First-principles data

| formula | symmetry | functional | result |
|---|---|---|---|
| Fr2NaCeI6 | Fm-3m | r2SCAN+U | theoretical least direct gap 2.08 eV; theoretical band gap with spin-orbit coupling 2.03 eV |
| NaCaAs | F-43m | HSE06 | theoretical least direct gap 2.42 eV; theoretical band gap with spin-orbit coupling 2.32 eV |
| Na14Mg2O9 | P-3 | HSE06 | theoretical least direct gap 3.47 eV; theoretical band gap with spin-orbit coupling 3.45 eV |
| SrGeMoO5 | C2/c | r2SCAN+U | theoretical least direct gap 1.06 eV |